Computed values

1. BeBr2 (Pca21, No. 29): G0W0 from r2SCAN (with r2SCAN's spin-orbit coupling added) computed direct QP gap (G₀W₀+SOC) 7.26 eV, computed G0W0+SOC direct–fundamental gap difference 0.00 eV
2. Al2Co2S5 (I-4m2, No. 119): r2SCAN+rVV10 ΔE_f -0.90 eV/atom
3. Co2MnSi5Y2 (C2/c, No. 15): r2SCAN meta-GGA ΔE_f -0.68 eV/atom
4. Zr2Ir3Pt3 (Pmmm), reaction: uptake_N2: the RPA on a reaction (on r2SCAN's orbitals, with some energies from r2SCAN) (remark: from its rivals) RPA energy release (−ΔE) for the N2 uptake reaction 0.92 eV per molecule
5. C5HfMo4 (R-3m, No. 166): r2SCAN meta-GGA elastic shear modulus 215 GPa, elastic modulus 531 GPa
6. O5V2 (Imm2, No. 44): r2SCAN meta-GGA density 3.38 g/cc, E_hull (compound itself excluded from the hull) 9 meV/atom, atomization energy per atom 5.81 eV/atom; vs expt.: O5V2 (Pmmn): density 3.36 g/cm³ (293 K), cohesive energy 5.68 eV per atom (atomization enthalpy at 298 K, from measured heats, thermochemical cycle)
7. FeMnO12Pb2Sr2TaW (Cc, No. 9): HSE06 hybrid DFT mean altermagnetic spin-splitting energy calculated with the HSE06 hybrid functional 0.103 eV
8. NiAs-type BiRh, (21-31) facet: r2SCAN meta-GGA E_surf 0.95 J m⁻²
9. BiCr2O5 (P212121): r2SCAN meta-GGA (remark: the magnetic order is undecided) net magnetic moment μ 0.00 μ_B/atom
10. Mn2N (I41/amd, No. 141): r2SCAN meta-GGA density 5.93 g/cc, E_hull (compound itself excluded from the hull) 11 meV/atom, atomization energy per atom 4.23 eV/atom, DOS at the Fermi level 0.41 per eV per atom; vs expt.: Mn2N (phase not stated): density 6.572 g/cm³ (X-ray density)
11. CoF4Sn (P-1, No. 2): r2SCAN+U+rVV10 net magnetic moment μ 0.00 μ_B/atom
12. F4Fe (P21/c, No. 14): r2SCAN+U transport spin polarization for the optimal current direction 0.00 %, maximal altermagnetic spin-splitting energy 0.00 eV, average altermagnetic (AM) splitting of opposite-spin bands 0.000 eV, E(lowest non-altermagnetic order) − E(lowest altermagnetic order) -0.6 meV per magnetic atom
13. MgTeTi (P3m1, No. 156): r2SCAN+rVV10 density 3.93 g/cc, E_hull (compound itself excluded from the hull) 34 meV/atom, atomization energy per atom 3.73 eV/atom, DOS at the Fermi level 0.24 per eV per atom
14. B3Cr2La2 (C2/m, No. 12): r2SCAN meta-GGA mean atomic volume 17.7 Å³/atom
15. Ni3O4 (Cmmm, No. 65): r2SCAN meta-GGA max. atomic moment 1.58 μ_B, magnetization 0.00 T, energetic preference for ferromagnetism over the lowest-lying alternative ordering -171 meV per magnetic atom
16. Ga5InN4 (R3m, No. 160): r2SCAN meta-GGA net magnetic moment μ 0.00 μ_B/atom
17. Hf3Fe6H8 (I41/a): r2SCAN meta-GGA elastic shear modulus 67 GPa, elastic modulus 176 GPa
18. F4FeLi2 (Pmmm, No. 47): r2SCAN+U mean atomic volume 15.3 Å³/atom
19. LiBa4OsO4(BO3)2 (I-42m): r2SCAN meta-GGA net magnetic moment μ 0.00 μ_B/atom
20. AlCo5 (P-62m, No. 189): r2SCAN meta-GGA elastic shear modulus 79 GPa, elastic modulus 210 GPa
21. ScVN2 (P63/mmc): PBEsol+DMFT at 600 K magnetic-ion contribution to the states at the poorer edge of the DMFT gap (0 if there is no gap or a wide band sets it) 0.00 %
22. Al3C (P21/c, No. 14): r2SCAN meta-GGA density 2.79 g/cc, E_hull (compound itself excluded from the hull) 67 meV/atom, atomization energy per atom 4.66 eV/atom, DOS at the Fermi level 0.17 per eV per atom
23. Zn3Fe2Ga4Te12 (I-42m): r2SCAN+rVV10 bulk modulus B_0 37 GPa
24. NbTcO4 (I41md): HSE06 hybrid DFT mean altermagnetic spin-splitting energy calculated with the HSE06 hybrid functional 0.168 eV
25. MnSiTi (Pnma, No. 62): the RPA on formation and cohesion (on r2SCAN's orbitals) cohesive energy in the random-phase approximation 4.42 eV/atom
26. LiScGaZr2N5 (P3m1): r2SCAN meta-GGA net magnetic moment μ 0.00 μ_B/atom
27. Fe2CuGe (I4/mmm): r2SCAN meta-GGA mean atomic volume 12.3 Å³/atom
28. CuS4V2 (P-3m1, No. 164), spin-restricted: r2SCAN meta-GGA mean atomic volume 16.8 Å³/atom
29. InSn2V9 (P-3c1, No. 165): r2SCAN meta-GGA ΔE_f -0.09 eV/atom
30. Ba2H12MgN6 (R-3, No. 148): HSE06 hybrid DFT computed bandgap 4.09 eV
31. Ba4F6IrLi2MgO6 (I4/mmm, No. 139): r2SCAN+rVV10 ΔE_f -3.11 eV/atom
32. Nb2MoTe4 (P4/m): r2SCAN+rVV10 mean atomic volume 32.1 Å³/atom